With r2SCAN meta-GGA, we obtain for GaSrSiH (space group No. 156) an effective mass of electrons of 0.28 m₀.
With rVV10, we obtain for BaSbTe₂F (space group No. 14) an effective mass of electrons of 0.19 m₀.
Calculations on C₆N₆O₃ (space group No. 4) (under 6 GPa pressure) with r²SCAN+D3(BJ) (remark: doubtful) yield an effective mass of electrons of 2.19 m₀.
Calculations on ZnCsP (space group No. 187) with DFT (PBEsol) yield an effective mass of electrons of 0.17 m₀.
With DFT (PBEsol), we obtain for WMoBa₂O₈ (space group No. 82) an effective mass of electrons of 1.89 m₀.
Calculations on Pb₃SeO₆ (space group No. 148) with r²SCAN+rVV10 yield an effective mass of electrons of 0.51 m₀.
With r2SCAN meta-GGA, we obtain for PbBi2S4 (space group R-3m) an effective mass of electrons of 0.24 m₀.
Calculations on AgCaAsS₄ (space group No. 82) with DFT (PBEsol) (remark: doubtful: two programs disagree under PBEsol) yield an effective mass of electrons of 6.63 m₀.